DFT results

Q: What does HSE06+BSE give for CdI2-type SiS2?
A: The binding energy E_bind of the lowest momentum-direct exciton is 0.296 eV.

Task: estimate the HSE06+BSE result for tetragonal HfZrO4 [I-4m2, No. 119] (under an applied pressure of 10 GPa).
Answer: binding energy E_bind of the lowest momentum-direct exciton 0.572 eV, lowest bright exciton energy 5.209 eV and index of refraction at 589 nm (excitons included) 2.140

Task: estimate the HSE06+BSE result for wolframite-type ScTaO4 [P2/c] (+1.5% biaxial strain in the (010) plane).
Answer: binding energy E_bind of the lowest momentum-direct exciton 0.594 eV and index of refraction at 589 nm (excitons included) 2.267

Q: What does HSE06+BSE give for tetragonal SrSiN2 [I-42d, No. 122]?
A: The binding energy E_bind of the lowest momentum-direct exciton is 0.396 eV, the lowest bright exciton energy is 4.407 eV and the index of refraction at 589 nm (excitons included) is 2.357.

Task: estimate the G0W0+BSE result for BaZrAs2O8 [C2/m].
Answer: binding energy E_bind of the lowest momentum-direct exciton 1.215 eV, lowest bright exciton energy 6.064 eV and index of refraction at 589 nm (excitons included) 1.738

Task: estimate the HSE06+BSE result for monoclinic AlSCl [C2/m, No. 12].
Answer: binding energy E_bind of the lowest momentum-direct exciton 0.704 eV and index of refraction at 589 nm (excitons included) 2.080

Task: estimate the HSE06+BSE result for monoclinic LiO [C2/m, No. 12] (under an applied pressure of 3 GPa).
Answer: binding energy E_bind of the lowest momentum-direct exciton 2.791 eV and lowest bright exciton energy 4.410 eV

Task: estimate the HSE06+BSE result for double perovskite Ba2ScTaO6 [Fm-3m, No. 225].
Answer: binding energy E_bind of the lowest momentum-direct exciton 0.479 eV and index of refraction at 589 nm (excitons included) 2.265

Q: What does HSE06+BSE give for orthorhombic Cs2P2SO5 [Imm2, No. 44]?
A: The binding energy E_bind of the lowest momentum-direct exciton is 2.457 eV and the index of refraction at 589 nm (excitons included) is 1.688.

Q: What does HSE06+BSE give for tetragonal XeF2 [I4/mmm, No. 139] (under an applied pressure of 6 GPa)?
A: The binding energy E_bind of the lowest momentum-direct exciton is 1.930 eV.

Task: estimate the HSE06+BSE result for monoclinic InVO4 [C2/m, No. 12].
Answer: binding energy E_bind of the lowest momentum-direct exciton 1.663 eV, lowest bright exciton energy 3.711 eV and index of refraction at 589 nm (excitons included) 2.061

As measured, unstrained BeO (hexagonal, P63mc) has a refractive index of 1.72 (at 589 nm). As measured, unstrained BeO (wurtzite, P63mc) has an exciton binding energy of 175 meV.
Task: estimate the HSE06+BSE result for α-BeO (-1% (10-10) biaxial strain).
Answer: binding energy E_bind of the lowest momentum-direct exciton 0.667 eV, lowest bright exciton energy 9.072 eV and index of refraction at 589 nm (excitons included) 1.787

Task: estimate the HSE06+BSE result for BeSe [P-3m1].
Answer: binding energy E_bind of the lowest momentum-direct exciton 0.552 eV and index of refraction at 589 nm (excitons included) 2.498

When unstrained ZnCO3 (R-3c) is measured, the refractive index is 1.7.
Task: estimate the HSE06+BSE result for smithsonite (ZnCO3) [R-3c] (-3% biaxial strain in the (11-20) plane).
Answer: binding energy E_bind of the lowest momentum-direct exciton 1.548 eV, lowest bright exciton energy 6.021 eV and index of refraction at 589 nm (excitons included) 1.849

Q: What does HSE06+BSE give for trigonal InSnGaF6 [P3, No. 143]?
A: The binding energy E_bind of the lowest momentum-direct exciton is 0.570 eV, the lowest bright exciton energy is 3.451 eV and the index of refraction at 589 nm (excitons included) is 2.072.

Task: estimate the G0W0+BSE result for trigonal Sc2O2S [P-3m1, No. 164] (-4.5% [0001] uniaxial strain, lateral dimensions fixed).
Answer: binding energy E_bind of the lowest momentum-direct exciton 0.288 eV and index of refraction at 589 nm (excitons included) 2.381